Calculated properties

bare Mo(110), surface Mo atom (bonded to H and 10 Mo, and to C of the adsorbate; 0.1 Å above the adsorbate-free surface's top heavy atom; one of 2 alike) beside reacted C2H4 (split into C2H2 (on Mo) and 2 × H (on Mo)), coverage 0.89 per nm² by RPBE ΔSCF on r²SCAN+rVV10 geometries (remark: other products may be lower) => Mo 3d5/2 core-level binding energy relative to E<sub>F</sub> (calibrated against one experimental peak) 227.94 eV, molybdenum 3d5/2 core-electron binding energy shift (ΔCEBE) from the same level in the substrate 0.05 eV